freestanding MgO thin film with (100) surfaces and 8 cation layers derived from the Fm-3m rocksalt structure, 2×2 cell, with 4 H2O taken up on each face per 35 Å² cell; r2SCAN+rVV10 (remark: not checked against measurements); ⟨d_M–O⟩ for surface μ_5-O 2.06 angstrom; average Bader charge of 5-fold coordinated surface O -1.65 e; average bond length d_avg between surface OH and its 1 coordinating cation 2.09 angstrom; mean QTAIM charge of surface OH with 1 nearest-neighbour cation -0.75 e; mean bond distance from surface OH to its 5 neighbouring cations 2.19 angstrom; mean net Bader charge of OH bridging 5 cations at the surface -0.89 e